Computed values

We ran r2SCAN+SOC on a hexagonal BaPd2Ga(10-10) slab (P6_3/mmc, No. 194) (7.6 Å thick) (remark: doubtful: it includes the strain energy of another functional's geometry) and found that its surface energy is 1.09 J/m2.
We ran GGA-PBEsol on an orthorhombic BaCaZnP2(100) slab (Cmc2_1, No. 36) (6.3 Å thick) and found that its surface energy is 0.97 J/m2.
When a rhombohedral LaPdAuAg(11-20) slab (R3m, No. 160) (11.5 Å thick) is calculated with PET-OMat-S (machine-learned potential), the surface energy is 0.84 J/m2.
When a tetragonal RhNi2Zn3(101) slab (P4/mmm, No. 123) (5.5 Å thick) is calculated with GGA-PBEsol, the surface energy is 2.20 J/m2.
We ran r²SCAN on a hexagonal Co3Ag(11-20) slab (P-6m2, No. 187) (7.7 Å thick) and found that its surface energy is 1.52 J/m2.
When a tetragonal NaHgPS4(100) slab (I-4, No. 82) (6.3 Å thick) is calculated with HSE (remark: doubtful: it includes the strain energy of another functional's geometry), the surface energy is 0.11 J/m2.
When the (101) surface of Ti4CrGe3 (I4/mcm) (6.6 Å film) is calculated with GGA-PBEsol (remark: doubtful), the surface energy is 2.12 J/m2.
We ran HSEsol on the (100) surface of Ag8In (I4/mmm) (4.3 Å film) (remark: doubtful: it includes the strain energy of another functional's geometry) and found that its surface energy is 1.10 J/m2.